| Formula | Case | Theory | Remark | Change in initial-state Mo 3d binding energy caused by the defect at one atom 3.0 Å from its centre [eV] | Defect-induced Al 2p XPS binding energy shift in the initial-state approximation for the one atom of the lower-valued of 2 types located 3.1 Å from the center of the defect [eV] | Initial-state Al 2p core-electron binding energy shift (ΔCEBE) induced by the defect on one atom lying 3.1 Å from its centre, the higher in value of 2 classes at that radius [eV] | Initial-state ΔBE(Mo 3d) due to the defect (avg. of 2 atoms, 3.2 Å from defect center) [eV] | Change in initial-state O 1s binding energy caused by the defect at one atom 3.2 Å from its centre [eV] | Change in initial-state Al 2p binding energy caused by the defect at one atom 3.2 Å from its centre [eV] |
|---|---|---|---|---|---|---|---|---|---|
| amorphous Al2O3 film with Mo(110) top and bottom electrodes and 6.2 × 10¹⁴ cm⁻² of extra oxygen | Mg on Al's site (2.5 Å into the amorphous Al2O3 from the electrode's outer plane; nearest its centre are Mg at 0.0 Å, O at 1.9 Å and O at 2.0 Å) in a stack | PBEsol on r2SCAN geometries | atoms' shifts narrowly missed their lab check; one small model of the interface; the stack has a lower, rebuilt form | 0.00 | -0.51 | -0.36 | 0.03 | -0.20 | -0.20 |